Simulation summary

When CrVO4-type InPO4 in Cmcm (temperature: 300) is calculated with Boltzmann equation in PET-MAD, on a structure that the potential relaxed and DFT didn't, the off-diagonal share of the lattice thermal conductivity at 300 K in an MLIP-based BTE calculation is 2 %, the four-phonon scattering rate normalized to the total rate for heat-carrying phonons at 300 K (BTE with MLP force constants) is 8 % and the mean free path above which phonons carry half of the heat at 300 K (Boltzmann transport, machine-learned potential) is 35.7 nm.